Simulation summary

PET-MAD-S 1.6+D3(BJ) (machine-learned potential) gives Li₂LaBiSe₂S₂ [No. 10] (remark: doubtful: the cell and its end members may not have kept one structure) an energy of mixing ΔE_mix (reference states: Li₂LaBiSe₄ and Li₂LaBiS₄, both in space group P2/m) of 16.49 meV/atom.